Computed values

Within r2SCAN+rVV10, the band of the O-H stretch of hydrogen-bonded OH bonded to Si (the 3rd highest in wavenumber of 3 such; one mode per cell) at the reacting site before the step O-H* + (O)2Hf(NEtMe)2* → (O)3Hf(NEtMe)* + HNEtMe (earlier: Hf(NEtMe)4 binds at O-H and loses NEtMe as HNEtMe, then the grafted group loses NEtMe as HNEtMe to another O-H) on a-SiO₂ surface at a coverage of 4.1 OH/nm² (1.5 nm² cell) (remark: such values missed their lab check in r2SCAN+rVV10; one small patch, and a learned potential made the glass) is found to have an ω_harm of 3427 cm^-1 and a harmonic wavenumber ν̃ of the deuterated analogue (D instead of H) of 2497 cm^-1. Within rev-vdW-DF2, the band of the Ga-O stretch of OH bonded to Ga (one mode per cell) at the reacting site before the step O-H* + O-Si(SiCl3)Cl2* → (O)2Si(SiCl3)Cl* + HCl (earlier: Si2Cl6 binds at O-H and loses Cl as HCl; SiCl3 = trichlorosilyl) on a-InGaZnO₄ surface at a coverage of 6.9 OH/nm² (1.2 nm² cell) (remark: such values missed their lab check in r2SCAN+rVV10; one small patch, and a learned potential made the glass) is found to have an ω_harm of 597 cm^-1. Within rev-vdW-DF2, the band of the rock of SiH2 bonded to Cl and Ge (one mode per cell) at the reacting site after the step SiH3Cl(g) → SiH2Cl* + H* (at neighbouring atoms of two dimers in one row (bare Si and bare Ge)) on clean, 2×1-reconstructed (001) face of silicon (2.4 nm² cell) (remark: the product may have lower forms) is found to have an ω_harm of 455 cm^-1. The band of the antisymmetric stretch of H bonded to Mo and Si (mixed with the symmetric stretch of H bonded to Mo and Si; 2 modes per cell) at the reacting site after the step SiH3(NiPr2) → SiH3* + NiPr2* on uncovered (110) face of molybdenum (1.1 nm² cell) was studied in r2SCAN+rVV10 (remark: such values missed their lab check in r2SCAN+rVV10; the product may have lower forms), where its ω_harm (intensity-weighted mean) equals 1030 cm^-1 and its harmonic wavenumber ν̃ of the deuterated analogue (D instead of H) equals 739 cm^-1. Within DFT (PBEsol), the band of the rock of CH2 bonded to C and two Ru (one mode per cell) at the reacting site after the step ZnEt2 → ZnEt* + Et* on Ru(0001), with a quarter layer of O in hcp hollows (2×2) (1.0 nm² cell) (remark: such values missed their lab check in r2SCAN+rVV10; the product may have lower forms) is found to have an ω_harm of 500 cm^-1. Within DFT (PBEsol), the bismuth-aluminum pair (Bi_Ge–Al_Ge) in germanium (at the measured lattice, charge 0, C3v symmetry, local vibrational mode: the 2nd highest of 2, mainly a stretch of Bi-Al) is found to have a vibrational wavenumber in the harmonic approximation using a cell with 64 sites and a single k point of 293 cm^-1. The band of the bend of CH bonded to two C and Ru (mixed with the C-C stretch of CH bonded to two C and Ru; the 4th highest in wavenumber of 7 such; one mode per cell) at the reacting site after the step RuCp2 → C10H9Ru* + H* (RuCp2 dissociates at a C-H bond of a ring) on (2×2)-O/Ir(111), 0.25 ML in fcc hollow sites (1.0 nm² cell) was studied in r2SCAN+rVV10 (remark: such values missed their lab check in r2SCAN+rVV10; the product may have lower forms), where its ω_harm equals 1194 cm^-1 and its harmonic wavenumber ν̃ of the deuterated analogue (D instead of H) equals 959 cm^-1. The band of the wag of NH2 bonded to Al (the lower in wavenumber of 2 such; one mode per cell) at the reacting site after the step N-H* + HfCl4 → N-HfCl3* + HCl on AlN(10-10), with one NH2 on each top Al and one H on each top N (0.9 nm² cell) was studied in DFT (PBEsol) (remark: the product may have lower forms; less sure, as it couples to atoms that were held), where its ω_harm equals 615 cm^-1. N on S's site next to Ta on Mo's site in 2H-MoS2 (P63/mmc) (2H polytype, at the measured lattice, charge -1, Cs symmetry, local vibrational mode: the 3rd highest of 3) was studied in HSE06 hybrid DFT, where its harmonic vibrational wavenumber equals 527 cm^-1. Within RPBE at r2SCAN's lattice, the silicon-gallium pair (Si_As–Ga_As) in gallium(III) arsenide (charge -1, Cs symmetry, local vibrational mode: the 2nd highest of 3) (remark: the structure may be metastable in r2SCAN) is found to have a vibrational wavenumber in the harmonic approximation using a cell with 64 sites and a single k point of 375 cm^-1. Within r2SCAN meta-GGA, the yttrium-silicon pair (Y_La–Si_La) in hexagonal lanthanum(III) oxide (P3̄m1) (charge +1, C1 but nearly Cs symmetry, local vibrational mode: the 3rd highest of 4, mainly a stretch of O-Si) (remark: its lab check passed, but had no case like this) is found to have a harmonic vibrational wavenumber of 812 cm^-1 and a wavenumber ν̃ in the harmonic approximation (Si-30 replacing Si-28 on the defect's Si site) of 808 cm^-1. The band of the twist of NH2 bonded to Hf and Si (mixed with the rock of NH2 bonded to Hf and Si; the lower in wavenumber of 2 such; one mode per cell) at the reacting site before the step N-H* + N-Hf(NH2)3* → (N)2Hf(NH2)2* + NH3 (earlier: HfCl4 binds at N-H and loses Cl as HCl, then NH3 replaces the grafted group's Cl with NH2, releasing HCl (three times)) on β-Si3N4(0001) with 6.0 NH2 and 6.0 NH per nm² (1.5 nm² cell) was studied in rev-vdW-DF2 (remark: such values missed their lab check in r2SCAN+rVV10), where its ω_harm equals 887 cm^-1. A vacancy of Te next to interstitial H in ZnTe (F-43m) (charge +1, C2v symmetry, local vibrational mode: the 3rd highest of 4 found about its light atoms, a bend or wag of H across its bonds to Zn and Zn) was studied in HSE06 at r2SCAN's lattice, where its vibrational wavenumber in the harmonic approximation using a cell with 64 sites and a single k point equals 578 cm^-1. Within PBEsol at r2SCAN's lattice, Ti on Hf's site next to interstitial N in monoclinic HfO2 (P21/c) (charge +2, C1 symmetry, local vibrational mode: the highest of 2) (remark: its lab check passed, but had no case like this) is found to have a harmonic vibrational wavenumber of 1080 cm^-1. Within r2SCAN meta-GGA, the hydrogen-hafnium pair (Hᵢ–Hf_Al) in θ-aluminium oxide (charge -2, Cs symmetry, local vibrational mode: the highest of 3) is found to have a harmonic vibrational wavenumber of 1699 cm^-1, a vibrational wavenumber in the harmonic approximation using a cell with 100 sites and a single k point of 1717 cm^-1 and a wavenumber ν̃ in the harmonic approximation for ²H on the defect's H site of 1223 cm^-1. Within PBEsol at r2SCAN's lattice, the boron-boron pair (B_Si–B_C) in β-silicon carbide (3C polytype, charge 0, C3v symmetry, local vibrational mode: the only one, mostly of atoms other than the defect's B and B, 2-fold degenerate, in a phonon gap) (remark: its lab check passed, but had no case like this) is found to have a harmonic vibrational wavenumber of 661 cm^-1. Within r2SCAN meta-GGA, the phosphorus-beryllium pair (P_In–Be_In) in indium(III) phosphide (charge 0, Cs symmetry, local vibrational mode: the highest of 13 found about its light atoms) (remark: further local modes may be missing) is found to have a harmonic vibrational wavenumber of 476 cm^-1 and a vibrational wavenumber in the harmonic approximation using a cell with 64 sites and a single k point of 472 cm^-1. Within rev-vdW-DF2, the band of the O-H stretch of hydrogen-bonded OH bonded to two Zr (one mode per cell) at the reacting site before the step O-H* + O-HfCl3* → (O)2HfCl2* + HCl (earlier: HfCl4 binds at O-H and loses Cl as HCl) on hydroxylated monoclinic ZrO2(-111), with 4.5 bridging OH per nm² (1.3 nm² cell) (remark: such values missed their lab check in r2SCAN+rVV10) is found to have an ω_harm of 3488 cm^-1.